{"compound": "In-Ga-Zn oxide (amorphous, 2:1:2 metal atomic ratio)", "system": "In atom (neighbours O at 2.18, 2.28, 2.34, 2.39, 2.40 and 2.46 Å; H at 1.90 Å; nearest metal Ga at 3.04 Å; 1.9 Å from the defect) at interstitial H (charge -1; as H on metal; nearest metals In at 1.9 Å, In at 2.0 Å, Zn at 3.1 Å, Zn at 3.2 Å and In at 3.3 Å)", "method": "LAK ΔSCF on r2SCAN geometries", "remark": "not checked against measurements; a learned potential made the glass; the structure isn't a minimum in HSE06; usually not the lowest form at this charge; without the cell's charged background, about 0.2 eV higher per unit of positive charge", "In 3d core-level shift (CLS) from the mean In binding energy in the pristine film [eV]": 0.19}
{"compound": "Cu", "space_group": "Fm-3m, cubic", "system": "Mo solute atom at the (100) surface, stepped (9 -1 1) surface without reconstruction, 11.4 Å terraces, steps parallel to [011], one step-edge Cu replaced by Mo every 7.6 Å along the step", "method": "DFT (PBEsol)", "remark": "converged only to about 0.04 eV", "ΔΦ relative to the clean surface [eV]": -0.05}
{"compound": "two-layer H-MoTe2 slab with parallel orientation and AbA-BcB stacking order", "system": "under 8 GPa of vertical compressive stress, atomic planes lettered upward, capitals mark anions", "method": "HSE06 on r2SCAN+rVV10 geometries", "remark": "not checked against measurements", "calculated electronic band gap [eV]": 0.6}
{"compound": "platinum nickel germanide Pt2NiGe", "space_group": "Fmmm, orthorhombic", "system": "relaxed using the r2SCAN functional, a the shortest axis and c the longest", "method": "r2SCAN + Boltzmann transport with a constant mean free path", "remark": "not checked against measurements", "three-axis average of the transverse orbital MR at a field-mean free path product of 100 T nm [%]": 3.6, "three-axis average of the transverse orbital MR at a field-mean free path product of 1000 T nm [%]": 95, "orbital Δρ∥/ρ0 averaged over three axes at Bℓ = 100 T·nm [%]": 1.3, "orbital Δρ∥/ρ0 averaged over three axes at Bℓ = 1000 T·nm [%]": 16}
{"compound": "FSG dielectric (SiOF) with [F] = 7 at.% (Si36F8O68)", "system": "one HF molecule, at one cell's limiting aperture, a ring window of 13 Si and 13 O atoms, centered 2.34 Å from the closest atom of the undeformed glass, nearest contact H–O 1.80 Å", "method": "r2SCAN+rVV10", "remark": "not checked against measurements; the glass is a bond-switching model", "permeation barrier (highest point on the lowest-barrier path through the glass, relative to the free gas) [eV]": -0.24, "diffusion barrier (highest point on the lowest-barrier path through the glass, relative to the lowest-energy site) [eV]": 0.25, "ZPE-corrected minus uncorrected permeation barrier [eV]": 0.07}
{"compound": "monoclinic P21/c ZrO2 with 3.12% cation-site Sr doping and 1.56% of O sites vacant for charge compensation", "system": "in-plane lattice fixed to the polar phase's (001) plane at -1% biaxial strain, most stable orientation of this phase, one Zr31SrO63 special quasirandom structure", "method": "r2SCAN meta-GGA", "remark": "not checked against measurements", "orientationally averaged static dielectric constant, clamped cell": 19.7, "zero-frequency out-of-plane permittivity, strain-clamped, with the long axis along the film normal and an in-plane twofold axis": 16.8, "⟨ε∞⟩": 4.82, "lowest principal clamped static permittivity ε^S": 16.4, "intermediate principal static dielectric constant (strain-clamped)": 21.2, "largest principal low-frequency dielectric constant, clamped (fixed strain)": 21.5}
{"compound": "ZnTe", "space_group": "F-43m", "system": "O on Te's site at the intrinsic stacking fault on (111), charge 0", "method": "HSE06 on r2SCAN geometries", "remark": "not checked against measurements", "E_seg at the site nearest the fault plane, negative for binding [eV]": -0.009, "E_seg at the most stable site near the fault, negative for binding [eV]": -0.012}
{"compound": "Cu3Au-type Pt3Sn", "system": "cell and coordinates from the r²SCAN meta-GGA", "method": "DFT (PBEsol)", "remark": "the lattice has imaginary phonons at 295 K in one or more functionals", "average Fermi velocity [×10⁵ m/s]": 3.41}
{"compound": "the gas-phase dissociative ionization e⁻ + AlMe(nPr) → Al(nPr) + CH3⁺ + 2 e⁻", "method": "B2GP-PLYP-D3(BJ)//ωB97X-D3(BJ)", "remark": "not checked against measurements", "thermochemical reaction threshold ΔE(0 K) [eV]": 11.66}
{"compound": "InGaZnO4 (R3m) with Nb on 25% of the Zn sites (3.1×10²¹ cm⁻³)", "system": "crystal with Ga and Zn in separate layers, periodic array of neutral dopants, at the undoped r2SCAN lattice, no spin-orbit coupling", "method": "HSE06 on r2SCAN geometries", "remark": "not checked against measurements", "M_tot per dopant [Bohr magnetons]": 2.07, "local magnetization on Nb [Bohr magnetons]": 1.52, "magnetic moment on the atoms neighboring Nb [Bohr magnetons]": 0.06}
{"compound": "substitutional Pd at a top-layer Al site of the Al-terminated RuAl(100) surface", "method": "rev-vdW-DF2", "remark": "this method missed its lab check on pure metals", "Pd_Al defect formation energy with chemical potentials from solid Pd and solid Al [eV]": 1.16, "ΔE_seg (this site minus the equivalent site at 5.8 Å depth) [eV]": -1.09}
{"compound": "aqueous hydrolysis of the Si-N bond of Si(NHSiH3)2F-NHSiH3 (Si3N4 cluster model) assisted by ethylenediamine (EDA)", "system": "explicit solvation by 3 further H2O, 1 mol dm⁻³ etchant, by an associative mechanism", "method": "r2SCAN-D4/SMD//B3LYP-D4", "remark": "this method missed its lab check; ωB97M-V's Si-N barriers are far below those from measured etch rates", "ΔG‡(25 °C, largest rise from reactants or any earlier minimum) [kJ/mol]": 43.4, "log10 of the per-bond transition state theory rate in s⁻¹ at 25 °C in 1 M etchant": 5.2}
{"compound": "anatase (TiO2)", "system": "O-site vacancy (V_O), charge +2, atom: Ti with 5 O at 1.80 to 1.93 Å, 1.8 Å from the defect", "method": "PBEsol ΔSCF on r2SCAN geometries", "remark": "such values missed their lab check, which had only other elements", "Ti 2p core-level shift relative to the perfect crystal [eV]": -0.19}
{"compound": "niobium phosphide Nb7P4", "space_group": "C2/m, monoclinic", "system": "r²SCAN geometry, b < c < a setting", "method": "DFT (PBEsol)", "product of bulk resistivity and electron mean free path ρ0λ (constant λ, conductivity averaged over directions) [×10⁻¹⁶ Ω m²]": 21.6}
{"compound": "monoclinic (P21/c) Hf0.5Zr0.5O2 with Sm on 12.5% of the cation sites and compensating vacancies on 3.12% of the O sites", "system": "stress-free, one quasi-random Hf14Zr14Sm4O62 cell", "method": "DFT-LDA", "remark": "not checked against measurements", "smallest pseudocubic lattice constant [Å]": 5.127, "intermediate-length cell edge in the pseudocubic setting [Å]": 5.191, "longest pseudocubic lattice parameter [Å]": 5.266}
{"compound": "Cu at the (21-31) twin boundary in hcp Ru", "system": "substituting for Ru 2.2 Å from the boundary plane, one solute atom per 0.93 nm²", "method": "r2SCAN meta-GGA", "remark": "this method missed its lab check", "energy of the segregated solute minus that of the solute on a substitutional site in bulk Ru [eV]": -0.41}
{"compound": "amorphous In-Zn oxide (In:Zn = 2:1)", "system": "O atom (bonded to 2 In and 2 Zn at 1.94 to 2.14 Å), defect-free, quenched sample 1", "method": "LAK on r2SCAN geometries", "remark": "such values missed their lab check; a learned potential made the glass; the sign means little, as η is near 1", "electric quadrupole coupling constant C_Q of the O-17 nucleus [MHz]": 2.15}
{"compound": "InGaZnO4 in the amorphous state", "system": "O atom (bonded to 2 In and 1 Zn; to 2 In and 2 Zn without the defect; 2.53 Å from the defect) at interstitial H (charge -1; as H on metal; nearest metals Ga at 1.6 Å, Zn at 1.7 Å, In at 2.9 Å, Zn at 3.0 Å and Zn at 3.5 Å)", "method": "HSE06 on r2SCAN geometries", "remark": "such values missed their lab check; a learned potential made the glass; usually not the lowest form at this charge; includes a lasting rearrangement of the glass", "electric quadrupole coupling constant C_Q of the O-17 nucleus [MHz]": 4.15}
{"compound": "atomic B adsorbed on Ni-terminated δ-Ni2Si(100) (axes b < a < c)", "method": "rev-vdW-DF2", "adsorbate net charge from Bader charge analysis [e]": -0.35, "adsorbate-induced work function change, one adsorbate per 1.05 nm² [eV]": 0.04, "highest-frequency harmonic mode of the adsorbate [cm^-1]": 581}
{"compound": "SiO2/Si(001) stack (structure 2)", "system": "Si atom (bonded to 4 O at 1.58 to 1.80 Å; 0.0 Å from the defect's centre; 1.5 Å into the amorphous SiO2 from the interface) at a Si dangling bond (backed by three O) (charge +1; 1.5 Å into the amorphous SiO2 from the interface) in a stack", "method": "r2SCAN ΔSCF on HSE06 geometries", "remark": "atoms' shifts narrowly missed their lab check; one small model of the interface; the frozen core made Si's shifts 12% too large in test molecules; includes this model's interface dipole", "ΔBE(Si 2p) vs. the interior mean of defect-free Si [eV]": 4.91}
{"compound": "monolayer MoS2 capped with amorphous Al2O3", "system": "S atom (bonded to 1 O at 1.53 Å and 3 Mo at 2.37 to 2.39 Å; 1.5 Å from the defect's centre; 1.3 Å into the monolayer MoS2 from the interface) at an O dangling bond (backed by one Al) (charge +1; 0.2 Å into the amorphous Al2O3 from the interface) in a stack", "method": "r2SCAN ΔSCF on HSE06+D3(BJ) geometries", "remark": "atoms' shifts narrowly missed their lab check; one small model of the interface; atoms move off their sites", "S 2p binding energy shift with respect to the same atom without the defect [eV]": 2.81}
{"compound": "ceria (CeO2)", "system": "B substituting for Ce (B_Ce)", "method": "r2SCAN with HSE06 band edges", "remark": "this method missed its lab check", "most positive stable charge [e]": 3, "lowest charge state that is stable [e]": -1}
{"compound": "trigonal Te", "space_group": "P3121", "system": "I on Te's site, with the pure elements as reservoirs", "method": "r2SCAN+rVV10 with HSE06 band edges", "remark": "an unsure finite-size correction; not checked against measurements", "E_form (EF at midgap) [eV]": 0.34, "most stable charge state with the Fermi level at midgap [e]": 1}
{"compound": "surface step Rh(CH2CHCHCH2)* + O* → Rh* + CH2CHCHCH2O* on the Rh(211) surface", "method": "RPBE//rev-vdW-DF2", "remark": "this method puts whole depositions too far uphill", "ΔE_rxn (species adsorbed separately) [eV]": 0.82}
{"compound": "gaseous COBr2⁻", "system": "doublet, anion of: carbonyl bromide", "method": "ωB97X-D3(BJ)", "C–O distance [Å]": 1.146, "C–Br interatomic distance (central atom to ligand) [Å]": 2.407, "angle between two C–Br bonds [degrees]": 122, "Br–C–O angle [degrees]": 119}
{"compound": "Al", "space_group": "Fm-3m", "system": "free-standing 1.38 nm thick (111) film, 6 atomic layers, 300 K, current along [10-1]", "method": "r2SCAN meta-GGA", "remark": "not checked against measurements", "ballistic conductance per width G/W at -0.2 eV relative to the Fermi level [G₀/nm]": 23.0, "ballistic conductance per width G/W at -0.1 eV relative to the Fermi level [G₀/nm]": 24.0, "ballistic conductance per width G/W at +0.1 eV relative to the Fermi level [G₀/nm]": 23.3, "ballistic conductance per width G/W at +0.2 eV relative to the Fermi level [G₀/nm]": 22.2}
{"compound": "CH3NCH2 adsorbed on the N/Ti-terminated TiN(100) surface", "method": "RPBE//rev-vdW-DF2", "remark": "the same calculation in rev-vdW-DF2 missed its lab check", "E_ads (negative if bound) [eV]": -0.27, "ΔEf (vs. CH4(g), NH3(g), H2(g)) [eV]": 3.04}
{"compound": "monoclinic P21/c Hf0.5Zr0.5O2 with 6.25% cation-site Mn doping and 3.12% of O sites vacant for charge compensation", "system": "fully relaxed Hf15Zr15Mn2O62 supercell, one special quasi-random structure", "method": "HSE06 hybrid DFT", "remark": "not checked against measurements", "calculated electronic band gap (counting any defect levels) [eV]": 4.0}
{"compound": "Si", "system": "substitutional Cu (Cu_Si), charge 0, spin 1/2, about Cs symmetry, nucleus: Cu with 4 Si at 2.28 to 2.37 Å, part of the defect, 2.37 Å from the atom with the most spin", "method": "PBEsol on HSE06 geometries", "remark": "not checked against measurements; not the lowest state that a search found; not HSE06's ground state; a mean over unlike nuclei or directions; may be spin-contaminated; sensitive to the k-mesh; rough, as it's sensitive to the k-mesh", "copper-63 quadrupolar coupling constant [MHz]": 40.7}
{"compound": "alpha-Ga2O3", "system": "B substituting for O (B_O)", "method": "r2SCAN with HSE06 band edges", "remark": "a lower state may be missing; the host's gap may be too narrow", "charge-state transition level (−1/+1) referenced to the VBM [eV]": 4.30, "charge-state transition level (−1/+1) under the CBM [eV]": 0.34}
{"compound": "bare Mo(110)", "system": "2,2,6,6-tetramethyl-3,5-heptanedione (enol) adsorbed, 1.54 nm² cell, gas at 10 Pa", "method": "transition-state theory on r2SCAN+rVV10", "log10 θeq of the intact molecule at 250 °C, neglecting reactions": 0.0}
{"compound": "Ti-Al compound TiAl3", "space_group": "I4/mmm, tetragonal", "system": "vacancy-mediated Ga diffusion, substitutional on the Al site, paired with an Al vacancy, chemical potentials limited by the elemental phases or spontaneous vacancy formation, competing compounds neglected", "method": "RPBE on r2SCAN geometries", "remark": "the same calculation in r2SCAN missed its lab check; an upper bound; diffusion in real samples may be far faster", "activation energy of diffusion with equilibrium vacancies, Ti-rich [eV]": 2.60, "activation energy of diffusion with equilibrium vacancies, Al-rich [eV]": 3.12}